Simulation summary

## PdZn<sub>7</sub> (Fm-3m), neutral oxygen in an interstitial position (O<sub>i</sub>), 32-atom cell, Pd-rich
PBEsol results
ΔE<sub>f</sub>: -1.05 eV

## Ga<sub>7</sub>AlN<sub>5</sub>As<sub>3</sub> (P1), substitutional phosphorus impurity at the nitrogen site (PN) (site 3 of 5), 1 in 10
HSE06 results
remark: doubtful: it includes the strain energy of another functional's geometry
substitution energy: -0.08 eV

## MnFe<sub>2</sub>Ni<sub>3</sub> (Amm2), (010) slab, 6.9 Å film
HSE06 results
calculated VBM–CBM gap: 0.00 eV

## Sc<sub>5</sub>CuZn<sub>4</sub> (P4/mmm), (110) slab, 9.3 Å film
PET-MAD-S 1.6 (machine-learned potential) results
γ<sub>surf</sub>: 1.47 J/m2

## chalcopyrite silver indium sulfide, substitutional aluminum impurity at the silver site (AlAg), 1 in 8
r2SCAN results
cell parameter a: 5.921 angstrom
c-axis lattice parameter: 11.28 angstrom
mean distance between the dopant and its 4 nearest neighbours: 2.273 angstrom
per-atom volume change ΔV/V<sub>0</sub>: 0.381 %

## HfTiCu (P4/nmm), (110) slab, 8.6 Å film
PBEsol results
γ<sub>surf</sub>: 2.13 J/m2

## TlAuI<sub>6</sub> (C2/m), (100) slab, 21.6 Å film
HLE16 results
electron affinity χ: 6.52 eV

## GaSn<sub>2</sub>Bi (I-42d)
HSE06 results
near-Fermi-level density of states (DOS, window half-width ≈ 0.4 eV): 0.076 states/eV per atom

## Nb2CSe2 (C2/m)
r²SCAN+D3(BJ) results
cell parameter a: 5.753 angstrom
length of lattice vector b: 3.322 angstrom
c-axis lattice parameter: 9.258 angstrom
mass per unit volume: 6.827 g/cc
mean NN distance: 2.391 angstrom
average nearest-neighbor distance around Nb (CN = 3): 2.241 angstrom

## Mg<sub>2</sub>FeTaO<sub>6</sub> (R3), substitutional ruthenium impurity at the iron site (RuFe), 1 in 4
r²SCAN+rVV10 results
remark: not the ground state
net spin magnetic moment per cell: 16 Bohr magnetons
largest single-site spin moment (m<sub>max</sub>): 3.988 Bohr magnetons

## TiTaMoRh (F-43m)
MGGAC results
near-Fermi-level density of states (DOS, window half-width ≈ 0.2 eV): 0.432 states/eV per atom
mean carrier speed at the Fermi energy: 3.648 10⁵ m/s

## Nb<sub>3</sub>Mn<sub>8</sub>Si (P3m1)
PBEsol+DMFT results
maximum long-time d-shell magnetic moment in the paramagnetic phase: 0.985 Bohr magnetons
largest instantaneous d-shell magnetic moment: 2.279 Bohr magnetons

## MnHgC4N4Se4 (P1), S substituting for Se, 1 in 8
PBEsol+DMFT results
maximum long-time d-shell magnetic moment in the paramagnetic phase: 4.708 Bohr magnetons
largest instantaneous d-shell magnetic moment: 4.740 Bohr magnetons

## AuCu2Zn (Pmm2), (110) surface, 10.8 Å film
HSE12s results
E<sub>vac</sub> − E<sub>F</sub>: 4.72 eV

## Ca<sub>5</sub>Au<sub>2</sub> (P-1), substitutional hafnium impurity at the calcium site (HfCa) (3-fold site), 1 in 20
rMS-RPBEl results
remark: doubtful: it includes the strain energy of another functional's geometry
substitution energy: 1.59 eV

## Ca2YAg (P4mm), (110) surface, 5.2 Å film
optB88-vdW results
remark: doubtful: it includes the strain energy of another functional's geometry
γ<sub>surf</sub>: 0.68 J/m2